[PBEsol+DMFT] NiNb2O6 in Cmmm (remark: not the ground state): largest lasting moment of a d shell in the paramagnet = 1.853 μB, largest instantaneous moment of a d shell = 1.897 μB
[PBEsol+DMFT] MgZrIrCo in F-43m: largest lasting moment of a d shell in the paramagnet = 0.231 μB, largest instantaneous moment of a d shell = 1.430 μB, mass enhancement of the quasiparticles = 1.446
[PBEsol+DMFT] tetragonal Sr2RuS4 in I4/mmm, at 4 GPa: largest lasting moment of a d shell in the paramagnet = 0.383 μB, largest instantaneous moment of a d shell = 1.560 μB, mass enhancement of the quasiparticles = 1.292
[PBEsol+DMFT] monoclinic TaMo3S7Se in Cm: largest lasting moment of a d shell in the paramagnet = 0.118 μB, largest instantaneous moment of a d shell = 1.740 μB, mass enhancement of the quasiparticles = 1.049
[PBEsol+DMFT] tetragonal Co4Rh in I4/m, at 8 GPa: largest lasting moment of a d shell in the paramagnet = 0.611 μB, largest instantaneous moment of a d shell = 1.593 μB, mass enhancement of the quasiparticles = 1.932
[PBEsol+DMFT] tetragonal La2FeIr4Ga3 in P-4m2 (remark: not the ground state): largest lasting moment of a d shell in the paramagnet = 2.443 μB, largest instantaneous moment of a d shell = 2.701 μB
[PBEsol+DMFT] rhombohedral VTe2 in R3m, at 0.5 GPa: largest lasting moment of a d shell in the paramagnet = 0.766 μB, largest instantaneous moment of a d shell = 2.017 μB, mass enhancement of the quasiparticles = 1.765
[PBEsol+DMFT] Zr3Pd4Sb4 in I-42m: largest lasting moment of a d shell in the paramagnet = 0.000 μB, largest instantaneous moment of a d shell = 0.789 μB